Calculated properties

Task: estimate the r2SCAN molecular dynamics result for one impact of a neutral 50 eV Ar atom on H-terminated Si(111) with 5.2 H per nm² replaced by F (incident along the normal, aimed at a point 0.1 Å from the highest Si atom, on a line that passes 0.10 Å from H 1.5 Å above the top and 0.10 Å from Si at the top, slab at 0 K) (remark: one trajectory, not a mean).
Answer: largest depth attained by Ar along the inward normal from the uppermost host atom (negative above it) 1.41 Å, projectile–H d_min over the whole run 1.12 Å, projectile–Si d_min over the whole run 1.62 Å, maximum recoil energy of any Si target atom 21.96 eV, maximum recoil energy of any F target atom 0.16 eV and maximum recoil energy of any H target atom 13.86 eV

Task: estimate the r2SCAN ΔSCF on r2SCAN+rVV10 geometries result for an O atom (bonded to C, and to Cu of the surface) of intact adsorbed HCOOH on bare Cu(100) (coverage 0.99 per nm²) (remark: not checked against measurements).
Answer: O 1s binding energy shift relative to O bonded to C in gas-phase HCOOH (work function of the adsorbate-free surface added) -1.88 eV, O 1s BE shift, initial-state part (adsorbate-free surface WF added, reference: O bonded to C in gas-phase HCOOH) 1.52 eV and O 1s BE shift due to final-state effects, referenced to O bound to C in HCOOH vapor (WF of the adsorbate-free surface added to the BE) -3.40 eV

Q: What does HSE06 hybrid DFT give for the F–Nb complex (F_{i}–Nb_{Hf}) in monoclinic HfO2 (charge -1, spin 1/2, about C1 symmetry, nucleus: Nb with 7 O at 2.02 to 2.35 Å and 1 F at 2.50 Å, part of the defect and with the most spin)?
A: The atomic spin population (Voronoi partitioning) is 0.800 electrons, the integrated s spin density inside the atomic PAW sphere is 0.005 electrons, the spin-up minus spin-down p occupation in the atom's PAW sphere is 0.006 electrons and the d-orbital spin population in the atom's PAW sphere is 0.773 electrons.

Q: What does r2SCAN meta-GGA give for an O atom (neighbours Ga at 1.90 Å (which has 5 O), Ga at 1.90 Å (5 O), Ga at 1.95 Å (6 O)) in amorphous Ga2O3 (a-Ga2O3) (defect-free, quenched sample 8) (remark: not checked against measurements; a learned potential made the glass)?
A: The initial-state O 1s core-level shift (CLS) from the mean O binding energy in the defect-free film is -0.47 eV.

Task: estimate the HSE06 on r2SCAN geometries result for In2O3 (Ia-3) with Se on 6.25% of the In sites (1.9×10²¹ cm⁻³) (periodic array of neutral dopants, site beside 6 O, at the undoped r2SCAN lattice, site symmetry 1, no spin-orbit coupling) (remark: not checked against measurements; another form is close in energy, and other methods may prefer it).
Answer: relative band velocity at EF (doped/undoped, with the dopant-array band-folding correction) 0.92, band-unfolding weight on the Fermi surface 85 %, Se band character at EF 3.2 % and fraction of the band on the replaced host atom prior to doping, at the Fermi surface 3.2 %

Q: What does rev-vdW-DF2 give for the band of the Si-O stretch of O bonded to Hf and Si (mixed with the Si-O stretch of OH bonded to Si; one mode per cell) at the reacting site after the step O-H* + HfCl4 → O-HfCl3* + HCl on 4H-SiC(0001) surface with each topmost Si atom terminated by one OH group (1.0 nm² cell) (remark: an idealized termination; the product may have lower forms)?
A: The average bond length for the stretching mode is 1.637 Å.

Task: estimate the r2SCAN meta-GGA result for an O atom (bonded to 2 In and 1 Ga; 2.47 Å from the defect) at an O vacancy with one H 4.4 Å away (charge +1; as H on metal; the missing O was bonded to 1 In and 2 Ga; the metals nearest to the vacant site are Ga at 2.1 Å, Ga at 2.5 Å, In at 2.7 Å, In at 3.1 Å and Ga at 3.2 Å) in amorphous In-Ga oxide (In:Ga = 2:1) (remark: such values missed their lab check; a learned potential made the glass).
Answer: ¹⁷O NMR quadrupolar coupling parameter C_Q 4.66 MHz and quadrupolar asymmetry parameter ηQ 0.44

Task: estimate the optB88-vdW//rev-vdW-DF2 result for the reaction Cu(P(CH3)3)(Cp)* + H* → Cu(P(CH3)3)* + CpH* on Al-terminated θ-CuAl2(001) precovered with 16.4 H per nm² (1.83 nm² cell) (remark: the same calculation in rev-vdW-DF2 missed its lab check on clean surfaces' barriers; the barrier may be too high, as the path starts above the reactants' lowest state; the surface itself rearranges; the layer rearranges into a higher form than its reference, and a lower one may exist; may include a further rebuilding of the surface; DFT didn't follow the whole path; the clean surface's cell may differ in width; the clean surface's value is doubtful; it binds differently on the clean surface).
Answer: ΔEa,app (covered − clean), with gas-phase reference states 1.55 eV

Q: What does rev-vdW-DF2 give for SiH3 adsorbed on Si-terminated tetragonal WSi2(112) precovered with 14.5 O per nm² (1.24 nm² cell) (remark: this method missed its lab check on clean surfaces; the surface itself rearranges; an adsorbed state may be short-lived; the layer has a lower arrangement that the search missed; may include a further rebuilding of the surface)?
A: The change in adsorption energy relative to the clean surface (positive = weaker binding) is 0.87 eV.

Task: estimate the PBEsol with a finer k-mesh on r2SCAN+rVV10 geometries result for (0001)-oriented wurtzite Al0.67Sc0.33N between short-circuited titanium-terminated TiN(111) electrodes (8 cation planes thick, ordered alloy with zigzag chains of the rarer cation, rock-salt TiN strained to fit the film, abrupt single-domain model, polarized from bottom to top, with one added H atom in the layer of cation plane 7 from the bottom, one per 55 Å², neutral cell) (remark: not checked against measurements; the electrode is strained by up to 5.6%).
Answer: incorporation energy of the added H relative to H2 at 0 K, uncorrected 0.65 eV

Task: estimate the r2SCAN meta-GGA result for a Si vacancy with added 3 H near the interface of SiO2 on 4H-SiC(11-20) (2.3 Å into the 4H-SiC from interface 1) (remark: one site in one model; this method missed its lab check).
Answer: carbon-hydrogen bond length, charge state -1 1.084 Å, harmonic C-H stretch frequency at charge -1 3159 1/cm, anharmonic C–H stretch-mode frequency at charge state -1 3041 1/cm, harmonic ω(C-D) at charge state -1 2320 1/cm and ν_anh(C-D), charge -1 2256 1/cm

Q: What does r2SCAN+rVV10 on rev-vdW-DF2 geometries give for an ordered monolayer of the sulfonic acid C6H6O3S (R-SO3H → RSO3* + ½ H2, R = phenyl) on bare Rh(111) (4.02 molecules per nm², 2 per cell) (remark: this kind of calculation missed its lab check; such changes were mostly too negative)?
A: The coating-induced work function change is -2.63 eV.

Q: What does HSE06 hybrid DFT give for Zn on Ga's site with added H near the interface of Al2O3 on GaN(0001) (3.4 Å into the GaN from interface 1, the Ga face, (0001), of GaN against Al2O3) (remark: one site in one model; shallow levels aren't counted)?
A: The sole stable charge state within the GaN band gap is 0.00 e.

Q: What does LC-ωPBE-D3(BJ)/SMD//B3LYP-D4 give for the aqueous oxidation of the Ge-H bond of Ge(GeH3)3-H (a cluster model of germanium) by H2O2 with F⁻ (3 further explicit waters, etchant at 1 mol/L, its parts already together, one-step oxidation) (remark: this method missed its lab check; the change with temperature is unreliable; B3LYP-D4 and ωB97M-V disagree, so the saddle may be misplaced; ωB97M-V's barriers for Ge and SiGe are far above those from measured etch rates)?
A: The decadic logarithm of the Eyring–Polanyi rate per bond in s⁻¹ at 80 °C with the pre-formed etchant complex at 1 mol dm⁻³ is -14.9.

Q: What does r2SCAN on HSE06 geometries give for Co incorporated on the Hf sublattice in ordered Hf0.5Zr0.5O2 in No. 7 (polar orthorhombic phase, Hf and Zr in alternate (001) planes, charge -2, spin 3/2, about C1 symmetry, nucleus: Zr with 7 O at 1.98 to 2.29 Å, 3.6 Å from the atom with the most spin) (remark: not checked against measurements; the sign means little, as η is near 1)?
A: The quadrupolar coupling constant of ⁹¹Zr is -27.7 MHz.

Task: estimate the r2SCAN on HSE06 geometries result for the Ta–Ca complex (Ta_{Zr}–Ca_{Zr}) in monoclinic ZrO2 in No. 14 (charge -2, spin 1/2, about C1 symmetry, nucleus: O with 1 Ta at 2.03 Å and 2 Zr at 2.08 to 2.14 Å, 2.03 Å from the atom with the most spin) (remark: in a test radical the isotropic part was over 25% off the all-electron value).
Answer: isotropic hyperfine parameter a for ¹⁷O 0.20 MHz and anisotropic part b of the ¹⁷O hyperfine interaction (A∥ = a_iso + 2b) -2.35 MHz